1. Sc4CoCu2 [Cmmm]: DFT-r2SCAN Sc 3d electron count per atom (filled states) 1.9, centre of gravity of the occupied Sc 3d states with respect to the Fermi energy -1.70 eV, Co 3d electron count per atom (filled states) 7.9, centre of gravity of the occupied Co 3d states with respect to the Fermi energy -1.90 eV, Cu 3d electron count per atom (filled states) 9.6, centre of gravity of the occupied Cu 3d states with respect to the Fermi energy -3.63 eV
2. orthorhombic CsF6Rb2Ru [Pmmn]: DFT-r2SCAN Cs 5p electron count per atom (filled states) 5.9, occupied Cs 5p band center relative to the valence band maximum -8.67 eV, Rb 4p electron count per atom (filled states) 6.0, occupied Rb 4p band center relative to the valence band maximum -11.13 eV, Ru 4d electron count per atom (filled states) 6.0, occupied Ru 4d band center relative to the valence band maximum -2.39 eV
3. monoclinic Bi2Te6Tl3Y [C2/m]: r²SCAN+rVV10 Tl 6s electron count per atom (filled states) 1.9, occupied Tl 6s band center relative to the valence band maximum -5.06 eV, Tl 6p electron count per atom (filled states) 1.1, Y 4d electron count per atom (filled states) 1.8, Bi 6s electron count per atom (filled states) 2.0, occupied Bi 6s band center relative to the valence band maximum -10.99 eV
4. tetragonal AuCaF4 [I4/mcm]: DFT-r2SCAN Au 5d electron count per atom (filled states) 9.2, occupied Au 5d band center relative to the valence band maximum -2.49 eV, F 2p electron count per atom (filled states) 5.7, occupied F 2p band center relative to the valence band maximum -4.06 eV
5. tetragonal ordered Ba0.8Sr0.2O [I4/m]: DFT-r2SCAN Ba 5p electron count per atom (filled states) 6.0, occupied Ba 5p band center relative to the valence band maximum -11.03 eV, O 2p electron count per atom (filled states) 5.4, occupied O 2p band center relative to the valence band maximum -0.97 eV
6. trigonal Al2Si2Tb [P-3m1]: DFT-r2SCAN Tb 5d electron count per atom (filled states) 2.3, centre of gravity of the occupied Tb 5d states with respect to the Fermi energy -3.06 eV, Al 3p electron count per atom (filled states) 1.9, centre of gravity of the occupied Al 3p states with respect to the Fermi energy -5.04 eV, Si 3p electron count per atom (filled states) 3.2, centre of gravity of the occupied Si 3p states with respect to the Fermi energy -3.57 eV
7. TlNpO2(CO3) [P63/mmc]: r²SCAN+U Np 5f electron count per atom (filled states) 3.9, occupied Np 5f band center relative to the valence band maximum -1.21 eV, C 2p electron count per atom (filled states) 1.4, occupied C 2p band center relative to the valence band maximum -7.40 eV, O 2p electron count per atom (filled states) 4.5, occupied O 2p band center relative to the valence band maximum -3.97 eV
8. tetragonal NbNi4P4V4 [I4/m]: DFT-r2SCAN Nb 4d electron count per atom (filled states) 4.5, centre of gravity of the occupied Nb 4d states with respect to the Fermi energy -2.95 eV, V 3d electron count per atom (filled states) 4.1, centre of gravity of the occupied V 3d states with respect to the Fermi energy -2.20 eV, Ni 3d electron count per atom (filled states) 8.8, centre of gravity of the occupied Ni 3d states with respect to the Fermi energy -2.50 eV